First-principles data

Calculations on CaNi2B2 (C2/c) with r2SCAN meta-GGA yield a mean bond length between the Ca site and its 18 nearest neighbours of 2.988 angstrom.